1. Sb3AsS6 [P21/m, no. 11]: r2SCAN+rVV10 C46 5.1 GPa
2. Yb2Ni3B6 [Cmmm, no. 65]: DFT-r2SCAN C11 352 GPa, C12 102 GPa, C13 117 GPa, C22 418 GPa, C23 72.2 GPa, C33 342 GPa
3. Rb2HgCdSb2 [P-6m2, no. 187]: r2SCAN+rVV10 C11 73.6 GPa, C12 29.3 GPa, C13 9.5 GPa, C33 25.2 GPa, C44 12.3 GPa
4. KAgF3 [Pnma, no. 62]: DFT-r2SCAN C11 55.8 GPa, C12 35.9 GPa, C13 41.1 GPa, C22 96.5 GPa, C23 41.9 GPa, C33 57.9 GPa
5. X1-Lu2SiO5: DFT-r2SCAN C46 -5.0 GPa
6. Ti4NbN4 [I4/m, no. 87]: DFT-r2SCAN C16 26.1 GPa
7. Sr3Co2IrO9 [C2, no. 5]: r2SCAN+U C44 57.3 GPa, C55 43.6 GPa, C66 56.3 GPa, C15 27.9 GPa, C25 -16.7 GPa, C35 13.9 GPa
8. C22H24N4O4Zn [P-1, no. 2]: r2SCAN+rVV10 C24 -5.5 GPa, C25 -9.3 GPa, C26 5.5 GPa, C34 -7.8 GPa, C35 -6.0 GPa, C36 11.7 GPa
9. MgNiF6 [R-3m]: r2SCAN+U+rVV10 (remark: elastically unstable) C11 24.4 GPa, C12 9.0 GPa, C13 20.9 GPa, C33 190 GPa, C44 14.8 GPa, C14 -13.5 GPa
10. ZnV2O2F8 [P-1, no. 2]: r2SCAN+rVV10 C44 11.9 GPa, C55 6.0 GPa, C66 32.2 GPa, C14 3.3 GPa, C15 0.4 GPa, C16 -7.4 GPa
11. Y8As3PS4 [R-3m]: DFT-r2SCAN C11 165 GPa, C12 44.3 GPa, C13 59.2 GPa, C33 143 GPa, C44 76.0 GPa, C14 -21.6 GPa
12. C30H28Co2N6O10 [P-1]: r2SCAN+rVV10 C24 3.2 GPa, C25 2.6 GPa, C26 -2.6 GPa, C34 1.0 GPa, C35 2.0 GPa, C36 3.1 GPa
13. SrGeO3 [P21/c, no. 14]: DFT-r2SCAN C11 85.9 GPa, C12 37.4 GPa, C13 54.6 GPa, C22 106 GPa, C23 46.0 GPa, C33 170 GPa
14. V12Fe3Ni [Pmmm]: DFT-r2SCAN C44 72.0 GPa, C55 78.3 GPa, C66 76.0 GPa
15. Y3Zn3Si2 [Cmcm, no. 63]: DFT-r2SCAN C44 50.0 GPa, C55 68.9 GPa, C66 55.0 GPa
16. LaYMn2Si4 [Pm, no. 6]: DFT-r2SCAN C44 80.8 GPa, C55 52.2 GPa, C66 71.8 GPa, C15 -9.9 GPa, C25 10.1 GPa, C35 -11.0 GPa